compound & symmetry & system & method & remark & result \\
\hline
Ir1 Mg1 Zn2 & I4/mmm & $\mathrm{Ru_{Ir}}$, site fraction 1/9 & r2SCAN meta-GGA & - & a 3.796 Å; unit-cell parameter c 7.934 Å; mean distance between the dopant and its 12 nearest neighbours 2.726 Å; volume change per atom -0.075 % \\
Ta5 W3 & P4/mmm & $\mathrm{Pb_{Ta}}$ (site 3 of 3), site fraction 1/20 & r2SCAN meta-GGA & - & a 3.251 Å; unit-cell parameter c 13.07 Å; mean distance between the dopant and its 14 nearest neighbours 3.048 Å; volume change per atom 0.924 % \\
Bi2 Co1 Sc4 Zr2 & Amm2 & - & r2SCAN meta-GGA & - & a 3.797 Å; unit cell dimension b 13.69 Å; unit-cell parameter c 7.692 Å; density ρ 6.971 g/cm3; mean nearest-neighbor separation 2.825 Å; Sc–neighbour distance averaged over the 2 closest atoms 2.699 Å \\
Nb1 Se5 Te3 W3 & P3m1 & - & r2SCAN+rVV10 & - & a 3.394 Å; unit-cell parameter c 27.37 Å \\
HfSiO4 & I41/amd & Au substituting for Hf, 1 in 8 & DFT (PBEsol) & - & a 6.550 Å; unit-cell parameter c 6.024 Å; mean distance between the dopant and its 8 nearest neighbours 2.275 Å; volume change per atom -0.021 % \\
Mo3ReS6Se2 & Imm2 & - & r2SCAN+D3(BJ) & - & a 3.213 Å; unit cell dimension b 24.98 Å; unit-cell parameter c 5.559 Å \\
diplatinum silicide (Pt$_2$Si) & I4/mmm & $\mathrm{Co_{Pt}}$, site fraction 1/16 & r2SCAN meta-GGA & doubtful: the cell's symmetry or starting geometry may have kept it from a lower structure & a 4.024 Å; unit-cell parameter c 5.625 Å \\
BaAl4SeS6 & P1 & far pair & HSE06 hybrid DFT & - & a 5.951 Å; unit cell dimension b 6.306 Å; unit-cell parameter c 15.12 Å; minimum distance between the two selenium atoms 5.071 Å \\
Cu4 Na1 S4 & P$\bar{3}$m1 & $\mathrm{Cl_{S}}$ (next to 3 Cu and 1 S), dopant: Cl, 6.25% & r2SCAN meta-GGA & - & a 3.795 Å; unit-cell parameter c 12.22 Å; mean distance between the dopant and its 4 nearest neighbours 2.540 Å; volume change per atom 1.421 % \\
C3 Ni1 Zr4 & P6$_3$/mmc & $\mathrm{Cl_{C}}$ (site 1 of 2), site fraction 1/18 & r2SCAN meta-GGA & - & a 3.360 Å; unit-cell parameter c 23.60 Å; mean distance between the dopant and its 6 nearest neighbours 2.578 Å; volume change per atom 1.554 % \\
damiaoite (PtIn$_2$) & - & $\mathrm{Cr_{Pt}}$, site fraction 1/8 & r2SCAN meta-GGA & - & a 6.429 Å; mean distance between the dopant and its 8 nearest neighbours 2.823 Å; volume change per atom 1.197 % \\
Ag2 Al2 Ca1 & P4/nmm & - & r2SCAN meta-GGA & - & a 4.323 Å; unit-cell parameter c 11.05 Å; density ρ 4.983 g/cm3; mean nearest-neighbor separation 2.733 Å; Ca–neighbour distance averaged over the 16 closest atoms 3.411 Å \\
RuAl2 & Fddd & Mn substituting for Ru, 25% Mn & r2SCAN meta-GGA & - & a 4.699 Å; unit cell dimension b 7.994 Å; unit-cell parameter c 8.778 Å; mean distance between the dopant and its 10 nearest neighbours 2.640 Å; volume change per atom -0.040 % \\
Ca1 Hf2 N4 Zn1 & Cmcm & $\mathrm{Li_{Zn}}$, site fraction 1/4 & r2SCAN meta-GGA & - & a 3.259 Å; unit cell dimension b 10.83 Å; unit-cell parameter c 11.19 Å; mean distance between the dopant and its 4 nearest neighbours 1.914 Å; volume change per atom -1.247 % \\
Co1 Ge4 La2 Pd3 & P4mm & - & r2SCAN meta-GGA & - & a 4.338 Å; unit-cell parameter c 9.928 Å \\
Sn1 Ti2 & P6$_3$/mmc & $\mathrm{Lu_{Sn}}$, site fraction 1/12 & r2SCAN meta-GGA & - & a 4.742 Å; unit-cell parameter c 5.651 Å; mean distance between the dopant and its 11 nearest neighbours 3.002 Å; volume change per atom 1.055 % \\